Simulation summary

We ran r2SCAN+rVV10 on CSb7 (P-3m1, #164) and found that its density is 6.34 g/cm³, its energy above competing phases is 9 meV/atom, its cohesive energy is 3.40 eV/atom and its states at Fermi level is 0.06 per eV per atom.